Calculated properties

compound & case & theory & remark & result \\
\hline
reaction [Cu(H2O)6]²⁺ + C6H18N4 ⇌ [Cu(C6H18N4)(H2O)]²⁺ + 5 H2O in aqueous solution & ligand, in any protonation state: triethylenetetramine & ωB97M-V/C-PCM//B3LYP-D4 with no outer waters & the same calculation in ωB97M-V/SMD missed its lab check & common logarithm of the equilibrium binding constant at 25 °C 41.5 \\
zincblende gallium arsenide & substitutional S on the As site next to the As vacancy, net spin 0 μB at charge +2 and 1 μB at charge +1 & r²SCAN & one charge is never the lowest (negative U); the pair isn't bound at some charges; this method missed its lab check & E(2+/+) - E_VBM 0.30 eV; E_CBM - E(2+/+) 0.66 eV \\
4H-polytype SiC(0001) otherwise covered by H & reaction PH3(g) → PH2* + H* (dissociative adsorption) at two neighbouring top atoms (bare Si and bare Si), 0.98 nm² cell & rev-vdW-DF2//r²SCAN+rVV10 & r2SCAN+rVV10 missed its lab check on barriers; a spin crossing wasn't calculated; its electronic state is in doubt & ETS relative to separated reactants -1.08 eV \\
elementary step HfH(NH)F* → HfH(NH)* + F* at the Hf/N-terminated (100) surface of HfN & - & rev-vdW-DF2 & this method puts whole depositions too far uphill & energy of reaction with all species adsorbed separately 0.47 eV \\